Crystal & Space group & System & Theory & Remark & Result & measured \\
\hline
Pb3SnI8 & P2/m & - & PBE+D3(BJ) & without LO-TO splitting & highest zone-center phonon frequency 129 cm⁻¹ & - \\
AlAsInP (11$\bar{2}$0) & No. 160 & 8.1 Å film & PBEsol & - & ionization potential 5.35 eV & - \\
chalcopyrite-type zinc tin antimonide & - & - & HSEsol & - & calculated band gap 0.51 eV & band gap = 0.4 eV (chalcopyrite) \\
yttrium orthotantalate (100) & No. 4 & 15.3 Å film & PBE & - & electron affinity 4.01 eV & - \\